Calculated properties

crystal, symmetry, system, theory, remark, lanthanum-139 principal hyperfine constant closest to zero [MHz], ¹³⁹La A-tensor principal component (intermediate in magnitude) [MHz], principal ¹³⁹La hyperfine coupling of largest magnitude [MHz]
hexagonal lanthanum oxide, "P-3m1, #164", "missing O atom adjacent to Ge substituting for La (v_O–Ge_La), charge 0, spin 1/2, on the O site with 4 La at a mean 2.39 Å, about Cs symmetry, nucleus: La with 6 O at 2.36 to 2.56 Å, 3.97 Å from the atom with the most spin, mean of 2 alike", HSE06, this charge is never the stable one; the isotropic part lacks core polarization, 23.6, 24.6, 39.2
HfO2, Pca21, "La on Hf's site next to Ta on Hf's site, charge +1, spin 1/2, about C1 symmetry, nucleus: La with 8 O at 2.29 to 2.91 Å, part of the defect, 2.31 Å from the atom with the most spin", HSE06, "a lower, rearranged state exists; the electron may be partly the host's own; the isotropic part lacks core polarization", 81.7, 82.6, 223
zirconium silicate (ZrSiO4), "I41/amd, #141", "La substituting for Zr adjacent to La substituting for Zr (La_Zr–La_Zr), charge -1, spin 1/2, about Cs symmetry, nucleus: La with 8 O at 2.29 to 2.53 Å, part of the defect, 2.41 Å from the atom with the most spin", HSE06, the isotropic part lacks core polarization, 60.4, -93.1, -100